crystal	method	stretched Al-F bond length in the TS geometry (bond breaking) [Å]	absolute value of the transition-state imaginary frequency, frozen slab [cm⁻¹]	net Bader charge of the adsorbate at the transition state [e]	ZPE(TS) − ZPE(reactant state) [eV]
*AlHF → *AlH + *F on the Al/Ir-terminated IrAl(110) facet	rev-vdW-DF2	2.49	144	0.32	-0.03
the reaction Al(CH3)F* → Al(CH3)* + F* on Ru(0001)	rev-vdW-DF2	2.69	138	0.45	-0.01